Computed values

Ge₃O₄ (space group P4₂/mbc, no. 135), substitutional carbon impurity at the oxygen site, site 8h at 0.1 0.62 0, in the growth that favours it most by r2SCAN with HSE06 band edges (remark: further charges may be stable) => formation energy with Fermi level at valence band top (charge 0) 3.40 eV, formation energy with Fermi level at valence band top (charge -1) 4.11 eV, formation energy with Fermi level at valence band top (charge -2) 5.70 eV
YAgSe₂ (space group P2₁2₁2₁, no. 19), (010)-oriented surface, Se termination above Se and YAg, from the bulk band edges by r2SCAN meta-GGA => electron affinity 4.4 eV
silver zinc phosphate (AgZnPO₄) (space group P2₁/c, no. 14), substitutional manganese impurity at the zinc site by DD-RSH-CAM (remark: further charges may be stable) => transition level above valence band (+1/0) 1.23 eV, transition level below conduction band (+1/0) 4.78 eV
calcium scandate (CaSc₂O₄) (space group Fd3̄m, no. 227), scandium self-interstitial by r2SCAN with HSE06 band edges (remark: further charges may be stable) => unpaired electrons (charge +3) 0.00, unpaired electrons (charge +2) 1